With PBE+D3(BJ), we obtain for NbMo3S4Se4 (Pm) an average DOS within approximately ±0.4 eV of the Fermi level of 0.244 states/eV per atom. With LDA, we obtain for In2PI (P3m1) (+0.8% biaxial strain in the (0001) plane) an average DOS within approximately ±0.4 eV of the Fermi level of 0.220 states/eV per atom. Calculations on barium manganese cadmium oxide (Ba2MnCdO4) (P4/mmm) (under biaxial strain of -1.2% in the (001) plane) with PBEsol yield an average DOS within approximately ±0.4 eV of the Fermi level of 0.132 states/eV per atom, a largest on-site spin moment of 2.279 μ_B and a mean in-plane stress σ_∥ (positive = tensile) of -2.433 GPa. Calculations on HfNb3Se5O3 (Pmm2) with PBE yield an average DOS within approximately ±0.4 eV of the Fermi level of 0.331 states/eV per atom. With LDA, we obtain for indium silver oxide (In3Ag5O4) (C2/m) (pressurized to 6 GPa) an average DOS within approximately ±0.4 eV of the Fermi level of 0.316 states/eV per atom. Calculations on ThCoAl4 intermetallic (Cmcm) with PBEsol yield an average DOS within approximately ±0.4 eV of the Fermi level of 0.418 states/eV per atom, a G_Hill of 66.54 GPa, a Young's modulus (Voigt–Reuss–Hill average) of 165.6 GPa, a Poisson's ratio from the Hill-averaged bulk and shear moduli of 0.244, a polycrystalline longitudinal sound velocity of 5.601 km s⁻¹ and a transverse elastic wave velocity in the polycrystal of 3.257 km s⁻¹. With LDA, we obtain for orthorhombic PdS2 an average DOS within approximately ±0.4 eV of the Fermi level of 0.190 states/eV per atom. With LDA, we obtain for silver indium iron oxide (AgInFe4O8) (F-43m) (remark: not the ground state; doubtful: the average over energy may be far from the value at the Fermi level itself, and can even change the other way) an average DOS within approximately ±0.4 eV of the Fermi level of 1.030 states/eV per atom and a spin polarization P close to the Fermi level of -7.62 %. With PBE+D3(BJ), we obtain for NbMoReWS8 (Pmm2) (under biaxial strain of -1% in the (010) plane) an average DOS within approximately ±0.4 eV of the Fermi level of 0.362 states/eV per atom, an elastic strain energy of 2.742 meV/atom and a mean in-plane stress σ_∥ (positive = tensile) of -2.354 GPa. Calculations on tungsten sulfide (WS2) (Pa-3) (pressurized to 3 GPa) with vdW-DF yield an average DOS within approximately ±0.4 eV of the Fermi level of 1.080 states/eV per atom and a relative enthalpy ΔH vs. the R3m polymorph of 609.4 meV/atom. With r²SCAN, we obtain for Ge3Si8C (Cm) (-4.5% uniaxial strain along [100]) an average DOS within approximately ±0.4 eV of the Fermi level of 0.068 states/eV per atom, an elastic strain energy of 11.15 meV/atom and a uniaxial stress σ (positive in tension) of -3.772 GPa. With r²SCAN, we obtain for ordered Zr0.25Ti0.75Si (P21/m) (ε = +2.25% along [010], all other strain components zero) (remark: doubtful: the average over energy may be far from the value at the Fermi level itself, and can even change the other way) an average DOS within approximately ±0.4 eV of the Fermi level of 0.370 states/eV per atom. With PBEsol, we obtain for Hf9W4S (P63/mmc) an average DOS within approximately ±0.4 eV of the Fermi level of 0.829 states/eV per atom. With optB88-vdW, we obtain for molybdenum rhenium telluride (MoReTe4) (C2/m) (+1.2% uniaxial strain parallel to [010]) an average DOS within approximately ±0.4 eV of the Fermi level of 0.405 states/eV per atom. With PW91, we obtain for ordered Hf0.5Ti0.5VSi4 (Cm) (under biaxial strain of +1% in the (001) plane) an average DOS within approximately ±0.4 eV of the Fermi level of 0.483 states/eV per atom. Calculations on TaMoS2Se2 (P3m1) (+3% biaxial strain in (0001), no Poisson relaxation) with optB88-vdW (remark: doubtful: the average over energy may be far from the value at the Fermi level itself, and can even change the other way) yield an average DOS within approximately ±0.4 eV of the Fermi level of 0.379 states/eV per atom.